DFT results

We ran r²SCAN+rVV10 on r²SCAN geometries on the recoil ejection of Cl from the surface of pristine Al(110) after an uptake of 1.1 Cl atoms nm⁻² (momentum imparted along the outward normal to the topmost atom, Cl, held to the surface by 1 Cl-Al bond, 0.90 nm² surface cell at 0 K) (remark: the same calculation in r2SCAN missed its lab check on differences between elements' cohesive energies) and found that its neutral Cl removal energy at frozen geometry is 3.91 eV.
We ran PBEsol on r²SCAN geometries on the recoil ejection of Hf from the surface of hydroxylated m-HfO₂(-111) (terminal OH: 2.3 nm⁻², bridging OH: 2.3 nm⁻²) with 0.8 nm⁻² Cl replacing OH (Hf kicked along the outward surface normal, bonded by 6 Hf-O and 1 Hf-Cl bonds, 1.91 Å beneath the topmost atom, 1.31 nm² supercell, T = 0 K) (remark: not checked against measurements) and found that its neutral Hf removal energy at frozen geometry is 24.84 eV.
We ran HSE06 on r²SCAN geometries on the recoil ejection of H from the surface of Si(110) surface with every top-layer atom capped by a single H (kick 25° from the outward normal at a random open azimuth to the outermost H, which has 1 H-Si bond to the surface, 1.25 nm² cell at 0 K) (remark: the same calculation in r2SCAN missed its lab check on differences between elements' cohesive energies) and found that its neutral H removal energy at frozen geometry is 3.48 eV.
We ran RPBE on r²SCAN geometries on the recoil ejection of CuO from the surface of pristine Cu(111) after an uptake of 4.6 O atoms nm⁻² (kick along the outward normal to the group CuO as a whole with ligands that it shared with its neighbours, which has 9 Cu-Cu and 2 O-Cu bonds to the surface and whose Cu lies 1.10 Å below the highest atom, 0.66 nm² cell at 0 K) (remark: the same calculation in r2SCAN missed its lab check on differences between elements' cohesive energies) and found that its single-point removal energy of neutral CuO with no geometry optimization is 4.72 eV.